r2SCAN predicts that LiZn(CO3)(OH) (space group Pmn21) has a bulk modulus B0 of 61 GPa. r2SCAN shifted to the HSE06 gap predicts that LiScNiGe (space group F-43m) has an α at 589 nm (direct transitions only) of 35 per μm and a theoretical maximum power conversion efficiency of a 0.5 μm thick solar cell from direct absorption of 18.8 %.